Calculations on diffusion of O along the Ir(111)–β-Si3N4(0001) coincidence boundary (near-coincidence 25:3 cell, rotated through 30°, Si3N4 layer under 3.2% and 3.2% in-plane strain) with RPBE (remark: the same calculation in r2SCAN missed its lab check; an idealized interface; metastable, as the host can rebuild around the defect; some host atoms leave their sites in the lowest form) yield a migration barrier of the interstitial O (along [-101]) of 2.30 eV and a migration barrier of the interstitial O (along [1-21]) of 2.30 eV.